Simulation summary

compound & space group & system & method & result & observed \\
\hline
Sc₂MoO₆ & I4̄2m & - & DFT (r2SCAN) & elastic stiffness constant C33 264.0 GPa; elastic stiffness constant C44 54.11 GPa; VRH Poisson's ratio 0.339; longitudinal sound velocity vl (polycrystalline) 7.422 km/s; transverse acoustic velocity vT in polycrystalline form 3.665 km/s; θD from the mean sound velocity 532.0 K & - \\
Nb₅Se₄ & I4/m & - & TASK & N(E) within ~0.2 eV of EF 0.489 states/eV per atom & - \\
Ga₂PAs & Cm & +1% equibiaxial strain in (010) & evGW0@r2SCAN & calculated direct band gap 2.111 eV & GaP0.5As0.5 (alloy, F-43m): smallest direct gap 2.04 eV (polycrystal, 1e+17 carriers per cm³, 300 K, electroreflectance) \\
Sc4Au3Cu & P4/mmm & - & MACE-MPA-0 (machine-learned potential) & E_f -0.7 eV/atom & - \\